Simulation summary

Co4AsP3SeS3 (space group R3) by DFT-LDA (remark: doubtful: it includes the strain energy of another functional's geometry) => alloy formation enthalpy from the R3 parent compounds Co4P4SeS3 and Co4As4SeS3 19.11 meV per atom